Computed values

Pb3Sn2S2Se3 in R3m by HSE06 -> cell volume per atom 28 Å^3/atom
ordered HgS$_{0.5}$Se$_{0.5}$ in Pmm2 by r2SCAN -> calculated bandgap 0.0 eV
In$_2$Al$_2$PSb$_2$As in C2 by r2SCAN -> electron effective mass m* 0.10 m₀
Ni$_2$AuSn intermetallic in Fm$\bar{3}$m by BEEF-vdW -> elastic stiffness c44 59.68 GPa, VRH Poisson's ratio 0.409
Cu$_2$AlBSe$_4$ in I$\bar{4}$ by r2SCAN -> electron effective mass m* 0.16 m₀
Cu3Au-type TiPt$_3$ by HISS+SOC -> calculated bandgap 0.0 eV
Li2InGaSe4 in I-4, +1% uniaxial strain along [001] by PET-OMat-S (machine-learned potential) -> cell volume per atom 26 Å^3/atom
W$_2$TaMo$_3$ intermetallic in P2/m, on the lattice of Ti2TaMo3 by r2SCAN -> mean nearest-neighbor separation 2.692 Å, mean distance between the tungsten site and the 14 closest atoms 2.935 Å
D1a WNi$_4$ by PET-OMAD-S (machine-learned potential) (remark: without LO-TO splitting) -> highest optical phonon frequency at Γ 258 cm⁻¹
NiMnCo2B2 in Fmm2, +1.5% shear strain between [001] and [100] by r2SCAN+rVV10 -> DOS within ~0.2 eV of E$_F$ 0.297 states/eV per atom, spin polarization near E$_F$ -27.12 %, maximum local spin moment 3.155 μB, elastic strain energy 0.886 meV/atom, shear stress σ$_s$ 2.116 GPa
FeRh$_3$Al$_2$ intermetallic in P4/mmm, -1.5% uniaxial strain along [100] by HISS -> net magnetization 0.7 μ_B/atom
beta-wolfram, +1% uniaxial strain along [110] by MACE-MPA-0 (machine-learned potential) -> lowest optical phonon frequency at Γ (imaginary shown as negative) 70.39 cm⁻¹
gallium aluminum selenide (GaAlSe$_3$) in R3c by PET-OMAD-S (machine-learned potential) (remark: without LO-TO splitting) -> highest optical phonon frequency at Γ 306 cm⁻¹
Ca$_4$CuZn intermetallic in P4/mmm by PET-OMat-S (machine-learned potential) -> bulk modulus 25 GPa
MgHfZnGa intermetallic in Pmmm, +2.25% biaxial strain in the (010) plane by PBEsol (remark: without LO-TO splitting) -> highest optical phonon frequency at Γ 285 cm⁻¹
yttrium gold germanide (Y$_2$AuGe) in Amm2 by r2SCAN -> calculated bandgap 0.0 eV